formula, space group, case, functional, remark, result
gaseous ReF3⁺, -, "quartet, cation of: rhenium trifluoride", ωB97X-D3(BJ), -, zero-point vibrational energy (ZPVE) 0.183 eV
nitrided Si(001)/SiO2 stack, -, Si atom (bonded to 1 O at 1.68 Å and 2 Si at 2.40 Å; 2.5 Å from the defect's centre; 1.3 Å into the Si from the interface) at a regular Si-Si bond with added F (charge -1; 1.2 Å into the Si from the interface) in a stack, PBEsol ΔSCF on HSE06 geometries, atoms' shifts narrowly missed their lab check; one small model of the interface; atoms move off their sites; the frozen core made Si's shifts 12% too large in test molecules, Si 2p binding energy shift with respect to the same atom without the defect -0.97 eV; contribution of initial-state effects to the silicon 2p XPS shift compared with the same atom without the defect -0.86 eV; core-hole screening contribution to the Si 2p shift with respect to the same atom in the absence of the defect -0.11 eV
breakdown of Hf(HCl)(NH2)Cl3 already adsorbed on Hf/N-terminated HfN(100) into Hf(NH2)Cl3* and HCl*, -, -, rev-vdW-DF2, the program warned about an electronic state; freeing the products takes more than this barrier; a reactant or product has no intact minimum, "length of the breaking Hf-Cl bond in the transition state 4.20 Å; magnitude of the imaginary vibrational wavenumber at the saddle point, slab kept rigid 18 1/cm; net Bader charge on the adsorbate in the activated complex -0.87 e; E_ZPE(TS) − E_ZPE(IS) 0.00 eV"
"monoclinic (P21/c) HfO2 with Al on 6.25% of the cation sites, Si on 3.12% of the cation sites and compensating vacancies on 1.56% of the O sites", -, "stress-free, one quasi-random Hf29Al2SiO63 cell", HSE06, not checked against measurements, mean high-frequency relative permittivity 4.13
coherent epitaxial film of Al0.25Ga0.75N on the (0001) surface of GaN, -, Ga atom (bonded to 3 N at 1.86 to 1.87 Å; 2.4 Å from the defect's centre; 1.7 Å into the GaN from the interface at the N face (000-1) of GaN) at an N vacancy (charge +3; 0.9 Å into the GaN from the interface at the N face (000-1) of GaN) in a stack, r²SCAN ΔSCF on HSE06 geometries, atoms' shifts narrowly missed their lab check; one small model of the interface; the alloy is an ordered stand-in, Ga 2p core-level shift relative to the mean binding energy inside defect-free GaN 1.72 eV
4H-SiC, P63mc, "O on C's site next to O on C's site, 4H polytype, charge +1, spin 1/2, on the hexagonal site of C and the hexagonal site of C, about C1 symmetry, nucleus: Si with 3 C at 1.87 to 1.88 Å, with the most spin", DD-PBE0 on HSE06 geometries, this charge is never the stable one; the isotropic part lacks core polarization, isotropic part of the ²⁹Si hyperfine tensor -313 MHz; axial component b of the ²⁹Si hyperfine tensor (A∥ = a + 2b) -46.6 MHz
gas-phase dissociative electron attachment e⁻ + TaO(OMe)3 → Ta(OMe)3⁻ + O, -, -, B2GP-PLYP-D3(BJ)//ωB97X-D3(BJ), not checked against measurements; spin-contaminated, thermodynamic threshold energy at 0 K 8.53 eV
Al(CH3)2_ads + MoO2Cl2_ads → Al(CH3)2Cl_ads + MoO2Cl_ads over Mo(110), -, -, harmonic transition-state theory on RPBE//rev-vdW-DF2, "only an estimate, as no saddle converged", "lg(kf/s⁻¹) at 200 °C, site-normalised, unit coverages 7.6; lg(kf/s⁻¹) at 300 °C, site-normalised, unit coverages 8.4; lg(kf/s⁻¹) at 400 °C, site-normalised, unit coverages 9.0; log10 of the backward rate constant in site⁻¹ s⁻¹ at 300 °C and unit coverages 9.5"
gas-phase dissociative ionization e⁻ + ZrH(NHMe)3 → Zr(NHMe)3⁺ + H + 2 e⁻, -, -, ωB97M-V//ωB97X-D3(BJ), not checked against measurements, thermodynamic threshold energy at 0 K 8.57 eV
"ZrO2 (polar orthorhombic, Pca2_1) with Sc on 6.25% of cation sites and O-site vacancies of which 1.56% of O sites are compensating and 3.12% uncompensated", -, "fully relaxed, single Zr30Sc2O61 SQS", r²SCAN, not checked against measurements, "mean static k value at fixed strain 26.3; mean high-frequency relative permittivity 5.42; εa at fixed strain (static, long axis) 21.9; static dielectric constant along b at fixed strain 27.1; static dielectric tensor component ε33 at fixed strain, with 3 along the polar axis c 29.9"
isolated system of one neutral chromium atom and one neutral gold atom, -, "lowest-energy state found, separate α and β spatial orbitals", scalar-relativistic LDA, unlike r2SCAN's, excess of α over β electrons at an interatomic distance of 0.4 Å 1; excess of α over β electrons at an interatomic distance of 0.6 Å 1
intermetallic NiAl, "Pm-3m, no. 221", Cl_i migration, r²SCAN, "not checked against measurements; the small cell strains the interstitial, raising its energy; the small cell strains the saddle, raising its energy", activation barrier for 3D migration neglecting zero-point vibrational energy 0.28 eV; 3D migration energy barrier Em with zero-point correction 0.26 eV
bare RuAl(110), -, "Cl atom (bonded to Mo) of intact adsorbed MoOCl4, coverage 1.00 per nm²", RPBE ΔSCF on r²SCAN+rVV10 geometries, "its lab check passed, but had no case like this; at best metastable, as a reacted form is lower; a charge-transfer final state, so the main line may lie higher", "EB(Cl 2p3/2) (EF = 0, calibrated to one experimental line) 197.81 eV"
adsorbed SiN(C(CH3)(NCH3))(CH3) on the Co/Si-terminated (100) surface of CoSi, -, -, RPBE//rev-vdW-DF2, the same calculation in rev-vdW-DF2 missed its lab check, "formation energy (gas-phase reference states: CH4, NH3, SiH4, H2) 5.11 eV"
low-density a-InGaZnO4 (ρ = 5.24 g/cm³), -, "O atom (bonded to 1 In and 2 Ga; 2.80 Å from the defect) at an O vacancy holding two H (charge +2; as one H on metal and a hydroxyl; the missing O was bonded to 2 Ga and 1 Zn; nearest metals Ga at 1.9 Å, Ga at 1.9 Å, Zn at 2.6 Å, In at 3.6 Å and Ga at 3.8 Å)", r²SCAN, "not checked against measurements; a learned potential made the glass; without the cell's charged background, about 0.2 eV higher per unit of positive charge; with the core hole its sign may differ", initial-state contribution to the O 1s binding energy shift from the average over O atoms in the defect-free film 0.84 eV; change in the atom's initial-state O 1s binding energy on introducing the defect 0.17 eV
1L SnSe2 on 1L HfSe2 with parallel alignment and AbC-AbC stacking order, -, "atomic planes listed from the bottom, A/B/C for anions, layers strained to share one in-plane unit cell", rev-vdW-DF2, not checked against measurements, potential step (top vacuum minus bottom vacuum) -69.9 mV; interlayer shear mode frequency in the rigid-layer approximation 15.0 1/cm; rigid-layer breathing mode frequency 27.9 1/cm
zincblende Si0.5Ge0.5, "F-43m, no. 216", "interstitial Fe, an ordered alloy, charge +1, spin 3/2, about C3v symmetry, nucleus: Si with 4 Ge at 2.40 Å, 4.65 Å from the atom with the most spin, mean of 3 alike", r²SCAN on HSE06 geometries, the isotropic part lacks core polarization, isotropic part of the ²⁹Si hyperfine tensor -3.81 MHz; axial component b of the ²⁹Si hyperfine tensor (A∥ = a + 2b) -0.44 MHz
reaction Rh(acac)(cod)* → Rh(cyclo[CH2CH2CHCHCH2CHCHCH])(acac)* + H* on Rh(111), -, "acac: acetylacetonate, cod: 1,5-cyclooctadiene", r²SCAN+rVV10//rev-vdW-DF2, this method puts whole depositions too far uphill; the slab's lower magnetic state isn't used, ΔE_rxn (species adsorbed separately) -0.43 eV
isolated system of one neutral lithium atom and one neutral technetium atom, -, "ΔE = E_pair − ΣE_atom, lowest electronic state identified", scalar-relativistic CCSD(T), not checked against measurements, interaction energy ΔE_int at 1.4 Å 4.639 eV; interaction energy ΔE_int at 1.5 Å 3.263 eV; interaction energy ΔE_int at 1.6 Å 2.238 eV; interaction energy ΔE_int at 1.8 Å 0.803 eV; interaction energy ΔE_int at 2 Å -0.102 eV
monoclinic HfO2, "P21/c, no. 14", "As dopant on a Hf site, charge 0, spin 1/2, about C1 symmetry, nucleus: As with 3 O at 1.79 to 1.81 Å, part of the defect and with the most spin", PBEsol on HSE06 geometries, this charge is never the stable one, ⁷⁵As nuclear quadrupole coupling constant -74.1 MHz; spin-up minus spin-down electron count in the atom's Voronoi cell 0.300 electrons
reaction NbCl5(g) + SiH4(g) → Nb(SiH3)Cl4(g) + HCl(g), -, -, transition-state theory with Eckart tunneling on CCSD(T)//ωB97X-D3(BJ), "not checked against measurements; its basis overbinds saddles with such heavy atoms, so the barrier is probably too low", "log10 k at 100 °C (high-pressure limit, k in cm³ molecule⁻¹ s⁻¹) -30.7; log10 k at 200 °C (high-pressure limit, k in cm³ molecule⁻¹ s⁻¹) -26.8; log10 k at 300 °C (high-pressure limit, k in cm³ molecule⁻¹ s⁻¹) -24.3; log10 k at 400 °C (high-pressure limit, k in cm³ molecule⁻¹ s⁻¹) -22.5"
SiH3CH3(a) → CH3(a) + SiH3(a) at the Si-terminated NbSi2(10-12) surface, -, -, optB88-vdW//rev-vdW-DF2, not checked against measurements, ΔE_rxn (species adsorbed separately) -0.46 eV
a shorted capacitor of tetragonal (P4mm) BaTiO3 (001) between MoO2-ended SrMoO3(001) electrodes, -, "17 cation planes thick, ending in BaO, cubic perovskite SrMoO3 strained to fit the film, abrupt single-domain model, at the interface that the polarization points toward", r²SCAN+rVV10, not checked against measurements, areal density of O(film)–Mo(electrode) contacts 6.4 per nm²; minimum distance between O in the film and Mo in the electrode 2.06 Å; mean contact distance d(O_film–Mo_electrode) 2.06 Å; areal density of Ba(film)–O(electrode) contacts 25.4 per nm²; minimum distance between Ba in the film and O in the electrode 2.89 Å; mean contact distance d(Ba_film–O_electrode) 2.89 Å
SrHfO3 perovskite with 2 Nb on Hf sites and 1 strontium vacancy per 8 f.u., -, "stress-free P1 cell, most stable ordering found, pseudocubic frame with a ≤ b ≤ c, single-domain state at 0 K, strain held fixed", r²SCAN+rVV10 with PBEsol's Born charges and ε∞, "this method missed its lab check; the cell is polar, so this may be a frozen ferroelectric's response", average static permittivity ⟨εs⟩ 41.6; εa(0) 41.2; zero-frequency dielectric constant for E ∥ b 42.7; c-axis static κ 40.8
gaseous RuClBr2, -, name: dibromochlororuthenium, B2GP-PLYP-D3(BJ)//ωB97X-D3(BJ), not checked against measurements, vertical ionization potential 9.12 eV; electron affinity at the fixed neutral geometry 2.97 eV; adiabatic EA 3.64 eV; E(neutral) − E(anion) at the anion's equilibrium geometry 4.11 eV
dissociative attachment process e + SnCl(NH2)3 → Cl + Sn(NH2)3⁻ in the gas phase, -, -, ωB97M-V//ωB97X-D3(BJ), not checked against measurements, thermodynamic threshold energy at 0 K 1.94 eV
isolated system of one neutral helium atom and one neutral chlorine atom, -, "ΔE = E_pair − ΣE_atom, lowest electronic state identified", scalar-relativistic r²SCAN, not checked against measurements, interaction energy ΔE_int at 0.6 Å 67.70 eV; interaction energy ΔE_int at 0.7 Å 40.03 eV; interaction energy ΔE_int at 0.8 Å 25.21 eV; interaction energy ΔE_int at 0.9 Å 17.09 eV; interaction energy ΔE_int at 1 Å 11.96 eV; interaction energy ΔE_int at 1.1 Å 8.457 eV
gas-phase ligand exchange Ir(C2H4)2Cp + AlCl3 → Ir(C2H4)2Cl + AlCpCl2, -, -, r²SCAN-D4//ωB97X-D3(BJ), not checked against measurements, ΔH_rxn at 298 K 154.3 kJ/mol
amorphous SiO2, -, one NO molecule, rev-vdW-DF2 on r²SCAN+rVV10 geometries, not checked against measurements; a learned potential made the glass; the search can miss sites where the gas takes an electron or reacts, "median lowest-site insertion energy E_ins (5 cells, free-gas reference, negative = bound) -0.29 eV"
the gas-phase reaction Cu(hfac)2(PMe3) → Cu(hfac)2 + PMe3, -, hfac: hexafluoroacetylacetonato, a collision-limit estimate on ωB97M(2)//PBE0-D3(BJ), not checked against measurements, log₁₀ of the upper-bound high-pressure-limit rate coefficient in s⁻¹ at 200 °C 7.5; log₁₀ of the upper-bound high-pressure-limit rate coefficient in s⁻¹ at 300 °C 9.3; log₁₀ of the upper-bound high-pressure-limit rate coefficient in s⁻¹ at 400 °C 10.5
the gas-phase dissociative electron attachment e⁻ + SnMe2(SiH3) → SnMe(SiH3) + CH3⁻, -, -, ωB97M-V//ωB97X-D3(BJ), not checked against measurements, thermodynamic threshold energy at 0 K 1.76 eV
reaction Ir(MeCp)(chd)* + H* → Ir(chd)* + MeCpH* on Ir(111), -, "MeCpH: 1-methylcyclopentadiene, chd: 1,3-cyclohexadiene", rev-vdW-DF2, "this method missed its lab check; only an estimate, as no saddle converged", activation energy Ea (reference: reactants adsorbed separately) 0.98 eV